Calculated properties

At the r2SCAN on r2SCAN+rVV10 geometries level, a surface Ru atom (bonded to H, 6 Al and 4 Ru, and to Al of the adsorbate; 0.1 Å above the adsorbate-free surface's top heavy atom) beside reacted AlHMe2 (split into C2H6Al (on Ru) and H (on Ru)) on pristine RuAl(110) (coverage 1.00 per nm²) (remark: other products may be lower) shows a Q_Bader of Ru (ground state) of -2.14 e and a Ru Bader charge (core-hole state, incl. hole charge) of -1.89 e.
At the r2SCAN on r2SCAN+rVV10 geometries level, a Ru atom (in C7H9Ru; bonded to 5 C, and to 2 N of the surface) of the adsorbed product of the step N-H* + Ru(EtCp)2 → N-Ru(EtCp)* + EtCpH on β-Si3N4(0001) with 6.0 NH2 and 6.0 NH per nm² (coverage 0.67 per nm²) (remark: the product may have lower forms) shows a Q_Bader of Ru (ground state) of 0.67 e, a Ru Bader charge (core-hole state, incl. hole charge) of 0.49 e and a Bader electrons gained by the adsorbate upon core-hole creation (overestimates the charge transfer) of 0.48.
According to r²SCAN, an extra Ru atom in amorphous MoN (relaxed from the largest voids, mean over sites) (remark: a learned potential made the glass) has a net atomic charge of Ru from Bader analysis, saddle point of the easiest hop of 0.39 e, a VB(Ru) at the TS of the lowest-Ea hop of 15.3 Å^3, a Ru magnetic moment at the saddle point of the easiest hop of 0.0 μ_B and a nearest-neighbor distance of Ru at the saddle point of the lowest-barrier hop of 1.99 Å.
At the r2SCAN on r2SCAN+rVV10 geometries level, a surface Ru atom (bonded to 9 Ru, and to F of the adsorbate; level with the adsorbate-free surface's top heavy atom) beside intact adsorbed CH3F on bare Ru(0001) (coverage 0.99 per nm²) shows a Q_Bader of Ru (ground state) of 0.08 e and a Ru Bader charge (core-hole state, incl. hole charge) of -0.20 e.
According to r²SCAN, one excess Ru atom in hydrogenated a-SiCN at 21 at.% H (charge 0, mean over cells' lowest sites) (remark: the glass is a bond-switching model; the guest binds to a flaw of the glass in some cells) has a Bader effective charge of Ru, positive for electron loss of -0.24 e and a M_tot of 0 μ_B.
According to r²SCAN, an extra Ru atom in amorphous SiOCN with 11% H (charge +1, mean over cells' lowest sites) (remark: the glass is a bond-switching model) has a Bader effective charge of Ru, positive for electron loss of 0.21 e and a M_tot of 1.7 μ_B.
At the r²SCAN level, an Ru atom inserted into amorphous SiBCN containing 8% H (charge +3, mean over cells' lowest sites) (remark: the glass is a bond-switching model; the guest binds to a flaw of the glass in some cells; charge or spin leaves the guest in some cells) shows a Bader effective charge of Ru, positive for electron loss of 0.55 e and a M_tot of 1 μ_B.
At the r²SCAN level, Ru migration by the interstitial mechanism in TaC in Fm-3m shows a net Bader charge of the Ru atom in the transition state of -0.17 e, a m_Ru at the TS of 0.0 μ_B, a relaxation volume at the saddle point of 24.0 Å^3, a minimum Ru-C distance at the transition state of 1.93 Å and a minimum Ru-Ta distance at the transition state of 2.11 Å.
At the r²SCAN level, interstitial Ru in amorphous Ru37Ta37N26 (relaxed from the largest voids, mean over sites) (remark: a learned potential made the glass) shows a net atomic charge of Ru from Bader analysis, saddle point of the easiest hop of -0.32 e, a VB(Ru) at the TS of the lowest-Ea hop of 17.1 Å^3, a Ru magnetic moment at the saddle point of the easiest hop of 0.1 μ_B and a nearest-neighbor distance of Ru at the saddle point of the lowest-barrier hop of 2.08 Å.
According to r²SCAN, an extra Ru atom in amorphous AlN (charge -1, mean over cells' lowest sites) (remark: a learned potential made the glass) has a Bader effective charge of Ru, positive for electron loss of -1.10 e and a M_tot of 1 μ_B.
According to r²SCAN, interstitial Ru in amorphous Mo2C (relaxed from the largest voids, mean over sites) (remark: a learned potential made the glass) has a net atomic charge of Ru at its resting site from Bader analysis of -0.35 e, a QTAIM atomic volume of Ru at the equilibrium position of 15.2 Å^3, a Ru magnetic moment at the energy minimum of 0.0 μ_B and an equilibrium distance between Ru and the closest atom of 2.11 Å.
At the r2SCAN on r2SCAN+rVV10 geometries level, a Ru atom (in O3Ru; bonded to 3 O, and to Ge of the surface) of reacted RuO4 (split into O3Ru (on Ge and Si) and O (on Si)) on dimerized (100) surface of Si0.5Ge0.5 with (2×1) periodicity and one hydrogen atom adsorbed on each dimer atom (coverage 0.82 per nm²) (remark: one random arrangement of the alloy; other products may be lower; less sure, as electrons probably drifted into a level that the hole pulls down) shows a Ru Bader charge (core-hole state, incl. hole charge) of 1.05 e and a Bader electrons gained by the adsorbate upon core-hole creation (overestimates the charge transfer) of 0.96.
At the r2SCAN on r2SCAN+rVV10 geometries level, a Ru atom (bonded to 6 C, and to 2 Si and 2 Ti of the surface) of intact adsorbed RuCp2 on bare C54-TiSi2(001) (coverage 0.64 per nm²) (remark: the thin slab distorts; the surface is metastable, as it has a lower form; partly dissociated, with a bond stretched by over 18%) shows a Q_Bader of Ru (ground state) of -0.22 e, a Ru Bader charge (core-hole state, incl. hole charge) of -0.48 e and a Bader electrons gained by the adsorbate upon core-hole creation (overestimates the charge transfer) of 1.05.
At the r²SCAN level, Ru at an W site in a-Ru46W28N26 (mean over sites) (remark: a learned potential made the glass) shows a Bader effective charge of Ru, positive for electron loss of 0.30 e, a Bader volume of Ru of 14.1 Å^3, a Ru magnetic moment of 0.0 μ_B and a distance from Ru to its nearest neighbor of 2.01 Å.
According to r2SCAN on r2SCAN+rVV10 geometries, a Ru atom (in C5H5Ru; bonded to 5 C, and to 3 O of the surface) of the adsorbed product of the step O-H* + RuCp2 → O-Ru(C5H5)* + CpH on hydroxylated α-Al2O3(0001) surface with 15.3 bridging OH groups per nm² (coverage 0.73 per nm²) (remark: the product may have lower forms) has a Q_Bader of Ru (ground state) of 0.90 e, a Ru Bader charge (core-hole state, incl. hole charge) of 0.73 e and a Bader electrons gained by the adsorbate upon core-hole creation (overestimates the charge transfer) of 0.38.
According to rev-vdW-DF2, one Ru atom on free-standing monolayer 1H-TaS2 with one Ta vacancy (where it lands) has a Bader effective charge of Ru, positive for electron loss of 0.48 e, a Hirshfeld magnetic moment of Ru of 0.00 μ_B, a M_tot of 0 μ_B, a minimum Ru–S separation of 2.42 Å and a minimum Ru–Ta separation of 3.27 Å.
At the r2SCAN on r2SCAN+rVV10 geometries level, a Ru atom (bonded to H and 10 C) of intact adsorbed Ru(EtCp)2 on Ir(111) surface with a 1/4 ML (2×2) oxygen overlayer in fcc hollow sites (coverage 0.98 per nm²) (remark: partly dissociated, with a bond stretched by over 18%) shows a Q_Bader of Ru (ground state) of 0.65 e, a Ru Bader charge (core-hole state, incl. hole charge) of 0.36 e and a Bader electrons gained by the adsorbate upon core-hole creation (overestimates the charge transfer) of 0.68.
At the r2SCAN+rVV10 level, single Ru adatom on a free-standing pristine GaS monolayer (where it lands) shows a Bader effective charge of Ru, positive for electron loss of 0.32 e, a Hirshfeld magnetic moment of Ru of 1.70 μ_B, a M_tot of 2 μ_B and a minimum Ru–S separation of 2.42 Å.
According to r2SCAN on r2SCAN+rVV10 geometries, a Ru atom (bonded to 6 C, and to N of the surface) of intact adsorbed (benzene)(1,3-cyclohexadiene)ruthenium on pristine TiN(100) (coverage 0.86 per nm²) (remark: partly dissociated, with a bond stretched by over 18%) has a Q_Bader of Ru (ground state) of 0.28 e, a Ru Bader charge (core-hole state, incl. hole charge) of 0.00 e and a Bader electrons gained by the adsorbate upon core-hole creation (overestimates the charge transfer) of 0.96.
According to r²SCAN, Ru on Ta's site at the top of the slip by 1/2[1-11] on (110) in elemental tantalum (Ta) in No. 229 has a ruthenium Bader net charge at the nearest site to the fault plane of -1.46 e, a shortest interatomic distance from Ru at the site adjacent to the fault plane (closest site) of 2.679 Å, a Bader charge of Ru far from the fault of -1.45 e, a dNN(Ru) far from the fault of 2.798 Å and a relaxation volume far from the fault of -5.5 Å^3.
According to r²SCAN, interstitial Ru in amorphous NbN (relaxed from the largest voids, mean over sites) (remark: a learned potential made the glass) has a net atomic charge of Ru at its resting site from Bader analysis of -0.09 e, a QTAIM atomic volume of Ru at the equilibrium position of 16.8 Å^3, a Ru magnetic moment at the energy minimum of 0.0 μ_B and an equilibrium distance between Ru and the closest atom of 2.08 Å.
According to r2SCAN on r2SCAN+rVV10 geometries, a Ru atom (in C10H10Ru; bonded to H and 9 C, and to Si of the surface) of reacted RuCp2 (rearranged) on bare NiSi (010) substrate (Pnma axes, b < a, c) (coverage 0.89 per nm²) (remark: the thin slab distorts; the surface is metastable, as it has a lower form; other products may be lower) has a Q_Bader of Ru (ground state) of 0.55 e, a Ru Bader charge (core-hole state, incl. hole charge) of 0.22 e and a Bader electrons gained by the adsorbate upon core-hole creation (overestimates the charge transfer) of 0.91.
At the r2SCAN on r2SCAN+rVV10 geometries level, a Ru atom (in C5H5Ru; bonded to 5 C, and to 3 Si of the surface) of the adsorbed product of the step Si-H* + RuCp2 → Si-Ru(C5H5)* + CpH on dimerized Si(100) (2×1) with a monolayer of H, one on each dimer atom (coverage 0.85 per nm²) (remark: the product may have lower forms; less sure, as electrons probably drifted into a level that the hole pulls down) shows a Ru Bader charge (core-hole state, incl. hole charge) of -0.43 e and a Bader electrons gained by the adsorbate upon core-hole creation (overestimates the charge transfer) of 0.87.
According to r2SCAN on r2SCAN+rVV10 geometries, a Ru atom (in O4Ru; bonded to 4 O) of reacted RuO4 (turned into CH3O4Ru (with CH3 from the slab, on Si)) on amorphous SiO2 with a surface Si-CH3 density of 4.1 nm⁻² (coverage 0.69 per nm²) (remark: one small patch, and a learned potential made the glass; other products may be lower; less sure, as electrons probably drifted into a level that the hole pulls down) has a Ru Bader charge (core-hole state, incl. hole charge) of 1.55 e and a Bader electrons gained by the adsorbate upon core-hole creation (overestimates the charge transfer) of 0.42.